Task: estimate the r2SCAN meta-GGA result for F on O's site next to a vacancy of Hf in monoclinic HfO2 in P21/c (charge -3, on the O site with 3 Hf at 2.04 to 2.14 Å).
Answer: Bader charge of O (one atom 2.3 Å from the defect's centre) -1.29 e, Bader charge of O (mean over 2 atoms 2.4 Å from the defect's centre) -1.21 e, Bader charge of Hf (one atom 2.7 Å from the defect's centre) 2.65 e, Bader charge of O (one atom 2.8 Å from the defect's centre) -1.30 e, Bader charge of O (one atom 3.0 Å from the defect's centre) -1.27 e and Bader charge of Hf (one atom 3.0 Å from the defect's centre) 2.65 e